Zr3NiSb7 [#62] by r2SCAN -> reflectance (λ = 450 nm) 54 %, reflectance (λ = 550 nm) 53 %, reflectance (λ = 633 nm) 55 %, reflectance (λ = 650 nm) 55 %
ZnIn2Ga3 [#8] by r2SCAN -> reflectance (λ = 450 nm) 86 %, reflectance (λ = 550 nm) 86 %, reflectance (λ = 633 nm) 85 %, reflectance (λ = 650 nm) 85 %
CaPd [#62] by r2SCAN -> reflectance (λ = 450 nm) 43 %, reflectance (λ = 550 nm) 51 %, reflectance (λ = 633 nm) 56 %, reflectance (λ = 650 nm) 58 %
Fe2RuGa [#216] by r2SCAN -> reflectance (λ = 450 nm) 53 %, reflectance (λ = 550 nm) 61 %, reflectance (λ = 633 nm) 59 %, reflectance (λ = 650 nm) 58 %